Neutral Zn$_{\mathrm{Al}}$ in AlY$_{2}$Zn (#38) (calculated in a cell of 24 atoms) was studied in r2SCAN meta-GGA (remark: doubtful: the result may have an error that comes from the set-up or the analysis), where its mean outward shift of the defect site's first shell of neighbours equals 0.014 Å.
Within r2SCAN meta-GGA, neutral Ru$_{\mathrm{Y}}$ in LaRu$_{4}$Y (#216) (calculated in a cell of 24 atoms) is found to have a mean outward shift of the defect site's first shell of neighbours of -0.103 Å and a largest shift of a host atom of 0.121 Å.
Neutral v$_{\mathrm{P}}$ (site 1 of 2) in AsIn$_{6}$P$_{2}$Sb$_{3}$ (#25) (calculated in a cell of 24 atoms) was studied in r2SCAN meta-GGA, where its mean outward shift of the defect site's first shell of neighbours equals -0.057 Å and its largest shift of a host atom equals 0.997 Å.
A neutral Fr vacancy in FrHClBr (Pm) (32-atom cell) was studied in r2SCAN meta-GGA, where its mean outward shift of the defect site's first shell of neighbours equals 0.062 Å and its largest shift of a host atom equals 0.207 Å.
Neutral v$_{\mathrm{O}}$ (next to 2 In and 1 Sb) in In$_{2}$MoO$_{8}$Sb (#65) (calculated in a cell of 24 atoms) was studied in r2SCAN meta-GGA (remark: not the ground state), where its mean outward shift of the defect site's first shell of neighbours equals 0.016 Å and its largest shift of a host atom equals 0.128 Å.
Within r2SCAN meta-GGA, neutral Fe$_{\mathrm{Co}}$ (next to 6 Co, 6 Fe and 2 Ga) in Co$_{6}$Fe$_{5}$Ga (#71) (calculated in a cell of 24 atoms) is found to have a mean outward shift of the defect site's first shell of neighbours of 0.001 Å and a largest shift of a host atom of 0.013 Å.
A neutral Pt-on-Al antisite in PtPd2Al (Fmmm) (32-atom cell) was studied in r2SCAN meta-GGA, where its mean outward shift of the defect site's first shell of neighbours equals 0.041 Å and its largest shift of a host atom equals 0.115 Å.
Within r2SCAN meta-GGA, a neutral N vacancy (next to 3 Al and 1 Sc) in Sc2Al3N5 (Imm2) (50-atom cell) is found to have a mean outward shift of the defect site's first shell of neighbours of 0.040 Å and a largest shift of a host atom of 0.120 Å.